First-principles data

PBEsol predicts that a (112̄0)-oriented PbAs₂O₆ surface in P3̄1m (10.0 Å film) (remark: doubtful: it includes the strain energy of another functional's geometry) has a surface energy γ of 0.73 J/m². PBE predicts that the (110) surface of tin disulfide (SnS₂) in I4̄2d (8.1 Å film) (remark: doubtful: it includes the strain energy of another functional's geometry) has a surface energy γ of 0.51 J/m². PBEsol gives the (010) surface of Al4P3As in Cm (5.9 Å film) a surface energy γ of 1.00 J/m². PET-OMAD-S (machine-learned potential) predicts that the (110) surface of niobium phosphide (NbP) in I4₁md (7.0 Å film) has a surface energy γ of 2.39 J/m². PET-OMat-S (machine-learned potential) gives a (110)-oriented Al₂NiCo surface in Pmm2 (8.7 Å film) a surface energy γ of 1.30 J/m². AM05 gives the (100) surface of HfZrN in Cmmm (15.0 Å film) (remark: doubtful: it includes the strain energy of another functional's geometry) a surface energy γ of 2.44 J/m². rigid-ion Morse (force field) predicts that the (110) surface of Mg3ZnO4 in P4/mmm (4.3 Å film) has a surface energy γ of 1.07 J/m². MACE-MPA-0 (machine-learned potential) predicts that a (010)-oriented SnGeSeTe surface in R3m (8.4 Å film) has a surface energy γ of 0.22 J/m². PET-MAD-S 1.6 (machine-learned potential) predicts that the (101̄0) surface of cadmoselite (cadmium selenide) (18.7 Å film) has a surface energy γ of 0.33 J/m². r²SCAN predicts that a (010)-oriented IrWO₄ surface in Cmmm (6.7 Å film) (remark: doubtful: it includes the strain energy of another functional's geometry) has a surface energy γ of 1.23 J/m². SevenNet-0 (machine-learned potential) predicts that the (100) surface of Zn5S3Te2 in C2 (13.4 Å film) has a surface energy γ of 0.51 J/m². PBE gives the (001) surface of Ga2Ge2O7 in C2/c (9.3 Å film) a surface energy γ of 0.82 J/m². PBE predicts that the (001) surface of aluminum phosphate (AlPO₄) in P2₁ (4.5 Å film) has a surface energy γ of 0.45 J/m². MACE-MPA-0 (machine-learned potential) gives a (010)-oriented RuLuB₄ surface in Pbam (17.1 Å film) a surface energy γ of 2.65 J/m². SevenNet-l3i5 (machine-learned potential) gives a (100)-oriented double perovskite strontium magnesium tungstate surface in I4/m (5.6 Å film) a surface energy γ of 1.03 J/m². Experimentally, Ag (Fm-3m) has a mean surface energy of 1.14 J/m² (crystal-vapor). CHGNet 0.3.0 (machine-learned potential) gives the (112̄0) surface of silver (Ag) in R3̄m (8.6 Å film) a surface energy γ of 0.62 J/m².